First-principles data

compound  space group  functional  theoretical energy band gap [eV]
ZnRuCa  Imma, no. 74  HSE06  0.0